DFT results

According to G₀W₀@r2SCAN, before the exciton, ScSnS2Br [Pnma] has a calculated fundamental gap from G0W0 without electron–hole interaction of 2.92 eV. According to r2SCAN+rVV10, the (1 0 -1) Cs8Pb7HgBr24 surface [P-1] (remark: may be polar) has a γ_surf of 0.28 J/m^2. According to HSE06, Li2HgGaAlS5 [C2] has a calculated band gap E_g of 3.13 eV. At the MS2 level, interstitial He (He_i) in Lu6MgPt7 [R-3] shows a change in total magnetic moment of the cell on adding one He atom of 0.00 μ_B. At the r2SCAN level, CrMnFe14Co6Al2 [Pmm2] (remark: the magnetic order is undecided) shows a magnetic moment of 2.02 Bohr magnetons per atom. According to r2SCAN, TlCu2Te2 [P-3m1] has a density of 7.54 g/cc, a ΔE vs. competing phases of 32 meV per atom and a density of states at the Fermi level of 0.46 per eV per atom. At the r2SCAN level, SrSi(BO3)2 [Ibam] shows a mean atomic volume of 12.3 Å³/atom. According to r2SCAN, Zn2PI [I-42d] has a calculated band gap E_g of 2.37 eV. According to r2SCAN+D4, Sc2TiC2Bi2 [R-3m] has a calculated band gap E_g of 0.00 eV. At the r2SCAN+rVV10 level, the (11-26) surface of CsScS2 [R-3m] shows a γ_surf of 0.59 J/m^2. According to r2SCAN+U, Na3Fe3Te2O12 [Ia-3d] has a density of 4.60 g/cc and a ΔE vs. competing phases of -14 meV per atom. According to r2SCAN+rVV10, BaCaSi2N4 [Pbcm] has a formation energy from the elements of -1.41 eV per atom. At the r2SCAN level, Nd2Ni2Sn [Immm] (remark: 4f moments left out) shows a magnetic moment of 0.00 Bohr magnetons per atom. According to HSE06, LiSrAl2N3 [C2/m] has a calculated direct band gap of 4.20 eV, a calculated band gap with SOC of 4.20 eV, a density of 3.75 g/cc and a ΔE vs. competing phases of 59 meV per atom. According to r2SCAN, SrSc3InO2 [P4/nmm] has a shear modulus G of 38 GPa and a Young's modulus of 94 GPa. At the r2SCAN+U level, the (10-12) surface of Mg2Ni2Ta2O9 [P-3c1] shows a valence band maximum below the vacuum level of 6.66 eV. At the r2SCAN level, YB3O6 [Ibam] shows a shear modulus G of 65 GPa and a Young's modulus of 171 GPa. According to rev-vdW-DF2, KSn2Sb2 [R-3m] has a density of 5.11 g/cc, a ΔE vs. competing phases of 15 meV per atom and a density of states at the Fermi level of 0.53 per eV per atom. At the HSE06 level, NaScSnO4 [Pmc2_1] shows a calculated direct band gap of 4.62 eV. At the r2SCAN level, Ba2Ca3Si2N6 [P-1] shows a magnetic moment of 0.00 Bohr magnetons per atom. According to r2SCAN, CuHfRuNb7O21 [P1] has a bulk modulus of 219 GPa. According to r2SCAN, CuMgSiPN4 [I-4] has a magnetic moment of 0.00 Bohr magnetons per atom. At the r2SCAN level, MgSc6N7 [R-3] shows a density of 4.12 g/cc, a ΔE vs. competing phases of 69 meV per atom, an atomization energy per atom of 6.15 eV per atom and a density of states at the Fermi level of 0.23 per eV per atom. At the RPBE level, ScZr5Ru8Bi2 [P4/mmm] shows an E_ad of N using RPBE of -1.18 eV.